First-principles data

* shorted metal-ferroelectric-metal structure of Pca2_1 Hf0.5Zr0.5O2(001) with W(110) as top and bottom electrodes, 8 cation planes thick, ordered alloy, bcc W strained to fit the film, abrupt single-domain model, polarization counted from cubic fluorite, with 1/2 O added and 1/2 H added for each outermost cation at its top interface: PBEsol on r2SCAN+rVV10 geometries (remark: not checked against measurements; such voltages were far off in lab checks, mostly with the wrong sign) built-in voltage Vbi (top minus bottom electron barrier, D = 0) -0.05 V
* a shorted capacitor of polar (Pca21) Hf0.5Zr0.5O2 (111) between Ru(0001) electrodes, 6 cation planes thick, ordered alloy, hcp Ru strained to fit the film, abrupt single-domain model, polarization counted from cubic fluorite, with Nb in place of all the outermost cations and 1/2 O added for each outermost cation at its top interface: LDA on r2SCAN+rVV10 geometries (remark: not checked against measurements; such voltages were far off in lab checks, mostly with the wrong sign) built-in voltage Vbi (top minus bottom electron barrier, D = 0) -0.29 V
* wurtzite-phase Al0.67Sc0.33N(0001) layer between two aluminum (111) contacts held at the same potential, 8 cation planes thick, ordered alloy with zigzag chains of the rarer cation, fcc Al strained to fit the film, abrupt single-domain model, with 1/3 N added for each outermost cation at its top interface: r2SCAN+rVV10 (remark: not checked against measurements; an electrode reconstructed; such voltages were far off in lab checks, mostly with the wrong sign) built-in voltage Vbi (top minus bottom electron barrier, D = 0) -0.14 V